DFT results

hexagonal InN2Sc4Sn in No. 187 by r2SCAN → EFG V_zz (N) 0.25 ×10²¹ V/m², N quadrupolar asymmetry parameter η_Q 0.00, N NQCC (absolute value) 0.122 MHz, highest ν_NQR(N) 0.091 MHz
monoclinic Ag5Ba2CeS6 in No. 12 by r2SCAN → EFG V_zz (Ba) 2.54 ×10²¹ V/m², Ba quadrupolar asymmetry parameter η_Q 0.47, Ba NQCC (absolute value) 14.5 MHz, highest ν_NQR(Ba) 7.51 MHz
rhombohedral RhSrZn2 in No. 166 by r2SCAN → EFG V_zz (Zn) 7.33 ×10²¹ V/m², Zn quadrupolar asymmetry parameter η_Q 0.00, Zn NQCC (absolute value) 21.6 MHz, highest ν_NQR(Zn) 6.48 MHz
Ni4CuZn7 in P-1 by r2SCAN → EFG V_zz (Cu) -3.87 ×10²¹ V/m², Cu quadrupolar asymmetry parameter η_Q 0.26, Cu NQCC (absolute value) 20.6 MHz, highest ν_NQR(Cu) 10.4 MHz
monoclinic CoS8Zr4 in No. 12 by r2SCAN → EFG V_zz (Co) 2.07 ×10²¹ V/m², Co quadrupolar asymmetry parameter η_Q 0.43, Co NQCC (absolute value) 21.0 MHz, highest ν_NQR(Co) 4.42 MHz
tetragonal CaMg3Sc2 in No. 123 by r2SCAN → EFG V_zz (Ca) -1.24 ×10²¹ V/m², Ca quadrupolar asymmetry parameter η_Q 0.00, Ca NQCC (absolute value) 1.22 MHz, highest ν_NQR(Ca) 0.262 MHz, EFG V_zz (Sc) 1.06 ×10²¹ V/m², Sc quadrupolar asymmetry parameter η_Q 0.00
monoclinic Bi2Pd3Sr2 in No. 12 by r²SCAN+rVV10 → EFG V_zz (Sr) 3.71 ×10²¹ V/m², Sr quadrupolar asymmetry parameter η_Q 0.37, Sr NQCC (absolute value) 27.4 MHz, highest ν_NQR(Sr) 4.51 MHz, EFG V_zz (Bi) -43.5 ×10²¹ V/m², Bi quadrupolar asymmetry parameter η_Q 0.61
RhSbSe in Pmn21 by r2SCAN → EFG V_zz (Rh) 1.54 ×10²¹ V/m², Rh quadrupolar asymmetry parameter η_Q 0.77, EFG V_zz (Sb) 35.0 ×10²¹ V/m², Sb quadrupolar asymmetry parameter η_Q 0.17, Sb NQCC (absolute value) 459 MHz, highest ν_NQR(Sb) 137 MHz
spinel Al2HgSe4 by r2SCAN → EFG V_zz (Hg) 0.00 ×10²¹ V/m², EFG V_zz (Al) -0.44 ×10²¹ V/m², Al quadrupolar asymmetry parameter η_Q 0.00, Al NQCC (absolute value) 1.58 MHz, highest ν_NQR(Al) 0.473 MHz, EFG V_zz (Se) 7.79 ×10²¹ V/m²
orthorhombic AuBrF2 in No. 52 by r²SCAN+rVV10 → EFG V_zz (Br) -62.1 ×10²¹ V/m², Br quadrupolar asymmetry parameter η_Q 0.39, Br NQCC (absolute value) 464 MHz, highest ν_NQR(Br) 238 MHz, EFG V_zz (F) 23.2 ×10²¹ V/m², F quadrupolar asymmetry parameter η_Q 0.07
cubic ordered Ti3In0.5Ga0.5 in No. 200 by r2SCAN → EFG V_zz (Ti) 2.88 ×10²¹ V/m², Ti quadrupolar asymmetry parameter η_Q 0.01, Ti NQCC (absolute value) 17.2 MHz, highest ν_NQR(Ti) 3.69 MHz, EFG V_zz (In) 0.15 ×10²¹ V/m², In quadrupolar asymmetry parameter η_Q 0.62
Mn4Co8Al3Ge in R-3m by r2SCAN → EFG V_zz (Ge) -0.23 ×10²¹ V/m², Ge quadrupolar asymmetry parameter η_Q 0.00, Ge NQCC (absolute value) 1.07 MHz, highest ν_NQR(Ge) 0.178 MHz